Rb2CeNd2Se6 (space group C2/m); r2SCAN+rVV10 shifted to the HSE06 gap; n<sub>∞</sub> 2.29; high-frequency dielectric constant 5.26; refractive index at 589 nm 2.60; birefringence Δn at long wavelengths 0.242; double refraction for 589 nm light 0.474; direct absorption edge (α = 1 μm⁻¹) 2.29 eV
Sr<sub>2</sub>GeTe<sub>4</sub> (space group No. 40); r2SCAN+rVV10 shifted to the HSE06 gap; n<sub>∞</sub> 2.75; high-frequency dielectric constant 7.56; refractive index at 589 nm 3.34; birefringence Δn at long wavelengths 0.102; double refraction for 589 nm light 0.176; direct absorption edge (α = 1 μm⁻¹) 2.02 eV
C8H20NiO8 (space group P-1); r2SCAN+rVV10 shifted to the HSE06 gap; n<sub>∞</sub> 1.55; high-frequency dielectric constant 2.41; refractive index at 589 nm 1.56; birefringence Δn at long wavelengths 0.101; double refraction for 589 nm light 0.105; V<sub>d</sub> 78
FrY(BH4)4 (space group I41/a); r2SCAN shifted to the HSE06 gap; n<sub>∞</sub> 1.57; high-frequency dielectric constant 2.46; refractive index at 589 nm 1.59; birefringence Δn at long wavelengths 0.008; double refraction for 589 nm light 0.008; V<sub>d</sub> 45
Fr<sub>2</sub>LiLuI<sub>6</sub> (space group No. 225); r2SCAN+rVV10 shifted to the HSE06 gap; n<sub>∞</sub> 1.97; high-frequency dielectric constant 3.90; refractive index at 589 nm 2.04; V<sub>d</sub> 21; direct absorption edge (α = 1 μm⁻¹) 4.48 eV; calculated absorption onset relative to the band gap 0.19 eV
MnZr(BO3)2 (space group R-3); r2SCAN+U shifted to the HSE06 gap; n<sub>∞</sub> 1.86; high-frequency dielectric constant 3.45; refractive index at 589 nm 1.89; birefringence Δn at long wavelengths 0.062; double refraction for 589 nm light 0.063; V<sub>d</sub> 40
NaInGeS<sub>3</sub> (space group No. 11); r2SCAN+rVV10 shifted to the HSE06 gap; n<sub>∞</sub> 2.63; high-frequency dielectric constant 6.91; refractive index at 589 nm 2.93; birefringence Δn at long wavelengths 0.389; double refraction for 589 nm light 0.715; direct absorption edge (α = 1 μm⁻¹) 1.87 eV
(H3O)(H2)Cl·2H2O (space group Cc); r2SCAN+rVV10 shifted to the HSE06 gap; n<sub>∞</sub> 1.47; high-frequency dielectric constant 2.15; refractive index at 589 nm 1.48; birefringence Δn at long wavelengths 0.039; double refraction for 589 nm light 0.040; V<sub>d</sub> 63
K<sub>2</sub>ZnCoF<sub>6</sub> (space group No. 123); r2SCAN+U shifted to the HSE06 gap; n<sub>∞</sub> 1.49; high-frequency dielectric constant 2.23; refractive index at 589 nm 1.50; birefringence Δn at long wavelengths 0.003; double refraction for 589 nm light 0.004; V<sub>d</sub> 80
K<sub>2</sub>HgSe<sub>2</sub> (space group No. 12); r2SCAN+rVV10 shifted to the HSE06 gap; n<sub>∞</sub> 2.00; high-frequency dielectric constant 4.00; refractive index at 589 nm 2.11; birefringence Δn at long wavelengths 0.556; double refraction for 589 nm light 0.667; direct absorption edge (α = 1 μm⁻¹) 3.19 eV
Cs3Fe2S4 (space group Pnma); r2SCAN+rVV10 shifted to the HSE06 gap; n<sub>∞</sub> 2.10; high-frequency dielectric constant 4.41; refractive index at 589 nm 2.24; birefringence Δn at long wavelengths 0.205; double refraction for 589 nm light 0.317; V<sub>d</sub> 7.3
Hf<sub>2</sub>TiPt<sub>4</sub>Sb<sub>4</sub> (space group No. 121); r2SCAN shifted to the HSE06 gap; n<sub>∞</sub> 3.91; high-frequency dielectric constant 15.3; refractive index at 589 nm 5.69; birefringence Δn at long wavelengths 0.088; double refraction for 589 nm light 0.797; direct absorption edge (α = 1 μm⁻¹) 1.81 eV
BaGa<sub>2</sub>GeS<sub>6</sub> (space group No. 15); r2SCAN+rVV10 shifted to the HSE06 gap; n<sub>∞</sub> 2.24; high-frequency dielectric constant 5.01; refractive index at 589 nm 2.34; birefringence Δn at long wavelengths 0.074; double refraction for 589 nm light 0.078; V<sub>d</sub> 17
TlScTe<sub>2</sub> (space group No. 194); r2SCAN shifted to the HSE06 gap + SOC; n<sub>∞</sub> 3.25; high-frequency dielectric constant 10.6; refractive index at 589 nm 3.95; birefringence Δn at long wavelengths 0.126; double refraction for 589 nm light 0.082; direct absorption edge (α = 1 μm⁻¹) 1.59 eV
CsP7 (space group Pbcm); r2SCAN+rVV10 shifted to the HSE06 gap; n<sub>∞</sub> 2.60; high-frequency dielectric constant 6.78; refractive index at 589 nm 2.83; birefringence Δn at long wavelengths 0.189; double refraction for 589 nm light 0.306; direct absorption edge (α = 1 μm⁻¹) 2.69 eV
ZrGeTeSe<sub>3</sub> (space group No. 36); r2SCAN+rVV10 shifted to the HSE06 gap; n<sub>∞</sub> 3.07; high-frequency dielectric constant 9.40; refractive index at 589 nm 3.59; birefringence Δn at long wavelengths 0.279; double refraction for 589 nm light 0.630; direct absorption edge (α = 1 μm⁻¹) 1.76 eV
Na<sub>2</sub>LaPuSe<sub>4</sub> (space group No. 10); r2SCAN+rVV10 shifted to the HSE06 gap; n<sub>∞</sub> 2.28; high-frequency dielectric constant 5.20; refractive index at 589 nm 2.40; birefringence Δn at long wavelengths 0.163; double refraction for 589 nm light 0.216; direct absorption edge (α = 1 μm⁻¹) 2.67 eV
Sr<sub>3</sub>Al<sub>2</sub>ZrO<sub>8</sub> (space group No. 164); r2SCAN shifted to the HSE06 gap; n<sub>∞</sub> 1.82; high-frequency dielectric constant 3.32; refractive index at 589 nm 1.85; birefringence Δn at long wavelengths 0.044; double refraction for 589 nm light 0.045; V<sub>d</sub> 42
C14H12N2NiO4 (space group P21/c); r2SCAN+rVV10 shifted to the HSE06 gap; n<sub>∞</sub> 1.91; high-frequency dielectric constant 3.64; refractive index at 589 nm 1.99; birefringence Δn at long wavelengths 0.613; double refraction for 589 nm light 0.703; V<sub>d</sub> 14
NaGa<sub>3</sub>Te<sub>5</sub> (space group No. 155); r2SCAN+rVV10 shifted to the HSE06 gap; n<sub>∞</sub> 2.85; high-frequency dielectric constant 8.12; refractive index at 589 nm 3.33; birefringence Δn at long wavelengths 0.054; double refraction for 589 nm light 0.012; direct absorption edge (α = 1 μm⁻¹) 2.04 eV
Sr<sub>2</sub>NpO<sub>2</sub>N<sub>2</sub> (space group No. 139); r2SCAN shifted to the HSE06 gap; n<sub>∞</sub> 2.58; high-frequency dielectric constant 6.65; refractive index at 589 nm 2.71; birefringence Δn at long wavelengths 0.522; double refraction for 589 nm light 0.548; direct absorption edge (α = 1 μm⁻¹) 1.79 eV
Hf<sub>2</sub>O(PO<sub>4</sub>)<sub>2</sub> (space group No. 64); r2SCAN shifted to the HSE06 gap; n<sub>∞</sub> 1.74; high-frequency dielectric constant 3.03; refractive index at 589 nm 1.76; birefringence Δn at long wavelengths 0.111; double refraction for 589 nm light 0.120; V<sub>d</sub> 56
Rb3Li2NpCl9 (space group P-3m1); r2SCAN+rVV10 shifted to the HSE06 gap; n<sub>∞</sub> 1.71; high-frequency dielectric constant 2.91; refractive index at 589 nm 1.74; birefringence Δn at long wavelengths 0.010; double refraction for 589 nm light 0.013; V<sub>d</sub> 30
C<sub>15</sub>H<sub>10</sub>CsNO<sub>4</sub> (space group No. 4); r2SCAN+rVV10 shifted to the HSE06 gap; n<sub>∞</sub> 1.88; high-frequency dielectric constant 3.54; refractive index at 589 nm 1.99; birefringence Δn at long wavelengths 0.430; double refraction for 589 nm light 0.541; V<sub>d</sub> 8.9